SCAN gives cubic strontium fluoride [Fm-3m] a mh* (harmonic average over directions) of 2.254 m_0.
PBE+D3(BJ) predicts that NaAuClI [Pmm2] has a mh* (harmonic average over directions) of 1.111 m_0.
GGA-PBE gives Li8PbO6 (octalithium plumbate) [R-3] (+1.6% uniaxial strain along [0001], other dimensions held) (remark: doubtful) a mh* (harmonic average over directions) of 1.581 m_0.
r²SCAN gives ScPb2NbO6 [Pmm2] (-1.5% biaxial strain in the (010) plane) (remark: doubtful) a mh* (harmonic average over directions) of 0.564 m_0.